Computed values

| Formula | Case | Method | Remark | Oxygen-17 quadrupolar coupling C_Q [MHz] |
|---|---|---|---|---|
| amorphous In-Ga-Zn oxide (In:Ga:Zn = 1:3:2) | O atom (bonded to 2 In and 1 Ga at 1.84 to 2.11 Å), defect-free, quenched sample 2 | HSE06 on r2SCAN geometries | such values missed their lab check; a learned potential made the glass | 5.49 |